Calculated properties

CeNiSi2 (Cmcm, #63) / PBE / E_f -0.83 eV per atom
Pr3Mg5Te8 (P3m1, #156) / r²SCAN (remark: 4f moments left out) / net magnetic moment μ 0.00 μB/atom